Computed values

With optB86b-vdW, we obtain for a neutral S monovacancy (next to 3 Nb) in NbS$_4$W in P$\bar{6}$m2 (pure-element reservoirs, 24-atom supercell) (remark: doubtful: it includes the strain energy of another functional's geometry) a defect formation energy of 2.78 eV.
Calculations on a neutral N interstitial in Hf2N2O in I4/mmm (25-atom cell, from the pure elements) with MACE-MPA-0 (machine-learned potential) yield a defect formation energy of 1.81 eV.
With AM05, we obtain for a neutral Co self-interstitial in skutterudite cobalt triarsenide (cobalt-rich, 32 atoms/cell) (remark: doubtful: it includes the strain energy of another functional's geometry) a defect formation energy of 1.31 eV.
Calculations on a neutral Ge monovacancy (site 3 of 5) in Ge$_5$Si$_4$Sn in Cm (pure-element reservoirs, 30-atom supercell) with SevenNet-l3i5 (machine-learned potential) yield a defect formation energy of 1.49 eV.
With LDA, we obtain for a neutral P monovacancy in chalcopyrite magnesium silicon phosphide (pure-element reservoirs, 32-atom supercell) (remark: doubtful: it includes the strain energy of another functional's geometry) a defect formation energy of 3.11 eV.
Calculations on a neutral Pt-on-Al antisite (next to 6 Al, 3 Cu and 1 Pt) in Pt2CuAl6 in P-3m1 (36-atom cell, from the pure elements) with PBEsol (remark: doubtful) yield a defect formation energy of 0.02 eV.
Calculations on a neutral P monovacancy in WP (tungsten phosphide) in P$\bar{6}$m2 (tungsten-rich, 36 atoms/cell) with optB88-vdW (remark: doubtful: it includes the strain energy of another functional's geometry) yield a defect formation energy of 1.64 eV.
With PBEsol, we obtain for neutral antisite Co on the Ni sublattice in Co$_2$Fe$_3$Ni in P4/mmm (pure-element reservoirs, 24-atom supercell) a defect formation energy of -0.23 eV.
Calculations on a neutral N interstitial in TiIrO4 in Cmmm (24-atom cell, from the pure elements) with PET-MAD-S 1.6 (machine-learned potential) yield a defect formation energy of 3.58 eV.
Calculations on neutral antisite Zn on the As sublattice (next to 1 Na, 2 Sc and 4 Zn) in As$_4$NaScZn$_4$ in P$\bar{1}$ (pure-element reservoirs, 30-atom supercell) with r2SCAN+D3(BJ)+SOC (remark: doubtful: it includes the strain energy of another functional's geometry) yield a defect formation energy of 2.58 eV.
Calculations on a neutral H interstitial in Cd$_2$STe in P3m1 (pure-element reservoirs, 36-atom supercell) with LDA yield a defect formation energy of 1.19 eV.
With r2SCAN+rVV10, we obtain for a neutral H interstitial in NaFeF3 in Cmcm (30-atom cell, from the pure elements) (remark: doubtful: the cell isn't fully relaxed) a defect formation energy of 2.49 eV.
Calculations on a neutral Ge vacancy in GeSi11 in P3m1 (48-atom cell, Si-rich) with r2SCAN (remark: doubtful: it includes the strain energy of another functional's geometry) yield a defect formation energy of 3.79 eV.
Calculations on neutral antisite Pb on the Sn sublattice in PbSSeSn in Pmm2 (pure-element reservoirs, 32-atom supercell) with PET-OMAD-S (machine-learned potential) yield a defect formation energy of -0.20 eV.
With SevenNet-l3i5 (machine-learned potential), we obtain for a neutral Hf vacancy in HfTiSi4 in F222 (36-atom cell, from the pure elements) a defect formation energy of 3.25 eV.
Calculations on a neutral Na vacancy (next to 6 Cl) in Na3Cl2Br in P-6m2 (24-atom cell, from the pure elements) with LDA (remark: doubtful: it includes the strain energy of another functional's geometry) yield a defect formation energy of 4.29 eV.
With PET-OMat-S (machine-learned potential), we obtain for a neutral N vacancy (next to 1 Si) in ZnSiN2 in P3m1 (36-atom cell, from the pure elements) a defect formation energy of 1.29 eV.
Calculations on a neutral As self-interstitial in PdAs$_2$ (palladium diarsenide) in I4/mmm (arsenic-rich, 27 atoms/cell) with PET-OMAD-S (machine-learned potential) (remark: doubtful: it includes the strain energy of another functional's geometry) yield a defect formation energy of 1.45 eV.
With MACE-MPA-0 (machine-learned potential), we obtain for a neutral O monovacancy (next to 1 Ge and 2 Si) in GeO$_4$Si in P$\bar{4}$2$_1$m (pure-element reservoirs, 24-atom supercell) a defect formation energy of 5.26 eV.
Calculations on a neutral Si monovacancy (site 2 of 4) in Ge$_3$Si$_2$ in Cm (silicon-rich, 30 atoms/cell) with MACE-MPA-0 (machine-learned potential) yield a defect formation energy of 2.12 eV.
Calculations on a neutral P self-interstitial in AgP$_2$ (silver diphosphide) in P2$_1$/c (phosphorus-rich, 24 atoms/cell) with PBE yield a defect formation energy of 2.46 eV.
With PBE, we obtain for a neutral Sb vacancy in Cu4SbAs in P4mm (24-atom cell, from the pure elements) (remark: doubtful: it includes the strain energy of another functional's geometry) a defect formation energy of 0.75 eV.
Calculations on neutral antisite Hf on the Ti sublattice (site 2 of 2) in HfSe$_8$Ti$_2$Zr in Pm (pure-element reservoirs, 24-atom supercell) with MACE-MPA-0+D3(BJ) (machine-learned potential) yield a defect formation energy of -0.81 eV.
With r2SCAN, we obtain for a neutral O monovacancy (next to 4 Mg and 2 Zn) in MgO$_2$Zn in P4/mmm (pure-element reservoirs, 32-atom supercell) a defect formation energy of 6.22 eV.